First-principles data

r²SCAN+D3(BJ) predicts that SiSbTe3 (R-3) has a ΔHf of -0.13 eV/atom.

TASK gives a neutral In vacancy (next to 1 Ga, 1 S and 2 Se) in In3GaSe2S2 (Cm) (24-atom cell) a total magnetization of the cell of 1 μ_B and a largest local magnetic moment (spin contribution) of 0.170 μ_B.

PET-OMAD-S (machine-learned potential) gives Ba3As2Sb (P-62m) a ΔHf of -1.01 eV/atom.

PBEsol gives Fe3CoB4 (Cm) a bulk modulus B of 274 GPa.

PET-OMat-S (machine-learned potential) gives BaCaFeN2 (C2/m) (remark: not the ground state) a bulk modulus B of 51 GPa.

r²SCAN+D4 gives a neutral S vacancy (next to 5 Ca and 1 Sr) in SrCa4S5 (C2/m) (30-atom cell, from the pure elements) an energy of formation of 5.57 eV.

HSE06 gives a neutral Ni antisite on the As site (site 2 of 3) in Ca2Pd3NiAs4 (P-4m2) (30-atom cell, from the pure elements) (remark: doubtful: it includes the strain energy of another functional's geometry) an energy of formation of 0.71 eV.

r²SCAN+SOC predicts that a neutral Te-on-Sr antisite (next to 2 Bi and 4 Te) in Sr4BiTe3 (Pm-3m) (32-atom cell) has a N(E) within ~0.4 eV of EF of 0.345 states/eV per atom.

SevenNet-l3i5 (machine-learned potential) predicts that NbCo6Al5 (Cmmm) has a ΔHf of -0.56 eV/atom.

LDA predicts that Si substituting for Al (site 1 of 2) in Ga3Al2BAs6 (P1) (1 in 4) (remark: doubtful: it includes the strain energy of another functional's geometry) has a substitution energy of 1.57 eV.

HSE06+D3 gives a two-dimensional structure of ZrSn3Se8 (P2/m) (1 layer) a nearest-neighbor distance averaged over all atoms of 2.688 Å, a thickness excluding van der Waals radii of 3.212 Å, an a-axis lattice constant of 3.797 Å and a lattice constant b of 13.24 Å.

r2SCAN predicts that a neutral Sn vacancy in Mg3CdSn2O8 (C2/m) (28-atom cell) has an average outward displacement of the defect's nearest neighbors of 0.247 Å and a maximum change in position of a host atom of 0.316 Å.

r2SCAN gives Cr5B2P (Fmmm) an a-axis lattice constant of 7.783 Å, a lattice constant b of 7.785 Å and a length of lattice vector c of 10.27 Å.

v2-sregTM predicts that Bi substituting for Ge (next to 4 Ge, 1 Nb, 5 Si and 4 Ti) in Ti3NbGe5Si3 (P2) (1 in 15) has a N(E) within ~0.4 eV of EF of 0.333 states/eV per atom.

HSE06 gives a neutral S vacancy (site 2 of 2) in Cd2Zn2S3Se (Fmm2) (32-atom cell) a calculated largest Eg near the Fermi energy of 1.969 eV and a calculated energy separation between the highest filled and lowest empty states of 1.969 eV.

r²SCAN+SOC predicts that Zr4TaN4 (I4/m) has a N(E) within ~0.2 eV of EF of 0.281 states/eV per atom.